First-principles data

Compound; Symmetry; Method; Remark; Energy of mixing from MgGaAlO4 and ZnGaAlO4 in the Imma structure [meV/atom]
MgZnGa2Al2O8; Imm2; RPA@r²SCAN; doubtful: it includes the strain energy of another functional's geometry; -0.890